MoTiCN (P-3m1, no. 164) | PBEsol+DMFT | largest local d moment surviving at long times in the paramagnet 0.208 μB | maximum short-time (τ = 0) d-shell moment 1.724 μB | quasiparticle mass enhancement 1/Z 1.208
Ni3GaTe2, sheet, two layers, turned 180°, Te over Te | PBEsol+DMFT | largest local d moment surviving at long times in the paramagnet 0.087 μB | maximum short-time (τ = 0) d-shell moment 0.998 μB | quasiparticle mass enhancement 1/Z 1.311
Na2TiAlTe4 (P-3m1), 2 + 2 superlattice | PBEsol+DMFT | largest local d moment surviving at long times in the paramagnet 0.678 μB | maximum short-time (τ = 0) d-shell moment 1.668 μB | quasiparticle mass enhancement 1/Z 1.684
VSe2 (P-3m1, no. 164) | PBEsol+DMFT | largest local d moment surviving at long times in the paramagnet 0.541 μB | maximum short-time (τ = 0) d-shell moment 1.916 μB | quasiparticle mass enhancement 1/Z 1.531
delafossite AlCuO2 (R-3m, no. 166) | PBEsol+DMFT | largest local d moment surviving at long times in the paramagnet 0.004 μB | maximum short-time (τ = 0) d-shell moment 0.364 μB
Co8RhPt (P4/m, no. 83), 1/1 superlattice | PBEsol+DMFT | largest local d moment surviving at long times in the paramagnet 0.755 μB | maximum short-time (τ = 0) d-shell moment 1.630 μB | quasiparticle mass enhancement 1/Z 2.142
HfRh (Pm-3m) | PBEsol+DMFT | largest local d moment surviving at long times in the paramagnet 0.081 μB | maximum short-time (τ = 0) d-shell moment 1.229 μB | quasiparticle mass enhancement 1/Z 1.071
Ir3Ru3V2 (R-3m, no. 166), 1/1 superlattice | PBEsol+DMFT | largest local d moment surviving at long times in the paramagnet 0.130 μB | maximum short-time (τ = 0) d-shell moment 1.829 μB | quasiparticle mass enhancement 1/Z 1.159
RuV5 (Cmmm, no. 65) | PBEsol+DMFT | largest local d moment surviving at long times in the paramagnet 0.300 μB | maximum short-time (τ = 0) d-shell moment 1.896 μB | quasiparticle mass enhancement 1/Z 1.278
Mo2VTiSe4Te4 (P3m1, no. 156), 1/1 superlattice | PBEsol+DMFT | largest local d moment surviving at long times in the paramagnet 0.770 μB | maximum short-time (τ = 0) d-shell moment 1.953 μB | quasiparticle mass enhancement 1/Z 1.551
antiperovskite TlTi3N | PBEsol+DMFT | largest local d moment surviving at long times in the paramagnet 0.295 μB | maximum short-time (τ = 0) d-shell moment 1.626 μB | quasiparticle mass enhancement 1/Z 1.413
NiPtCo4 (P6/mmm, no. 191) | PBEsol+DMFT | largest local d moment surviving at long times in the paramagnet 1.060 μB | maximum short-time (τ = 0) d-shell moment 1.700 μB | quasiparticle mass enhancement 1/Z 2.618
ordered Fe3Si0.5Ge0.5 (P-4m2, no. 115), 2/2 superlattice | PBEsol+DMFT | largest local d moment surviving at long times in the paramagnet 1.357 μB | maximum short-time (τ = 0) d-shell moment 2.131 μB | quasiparticle mass enhancement 1/Z 3.075
Ga2NiCo2CuFe2 (P-4m2, no. 115) | PBEsol+DMFT | largest local d moment surviving at long times in the paramagnet 2.240 μB | maximum short-time (τ = 0) d-shell moment 2.540 μB
Al4PtNi (P4/mmm, no. 123), 1/1 superlattice | PBEsol+DMFT | largest local d moment surviving at long times in the paramagnet 0.017 μB | maximum short-time (τ = 0) d-shell moment 0.933 μB | quasiparticle mass enhancement 1/Z 1.030
PtPdGe (P63mc, no. 186) | PBEsol+DMFT | largest local d moment surviving at long times in the paramagnet 0.019 μB | maximum short-time (τ = 0) d-shell moment 0.740 μB | quasiparticle mass enhancement 1/Z 1.015